tetragonal Mn2Fe2Co3 (space group I4/mmm, #139); MEAM (force field); volume per atom: 11.6 Å³/atom
monoclinic AlInGa3P5 (space group Cm, #8); HSE06; volume per atom: 21.4 Å³/atom
SrTl2AsP (space group P1); PET-OMAD-S (machine-learned potential); volume per atom: 28.3 Å³/atom
PdAgF4 (space group C2/m); PBEsol; volume per atom: 14.4 Å³/atom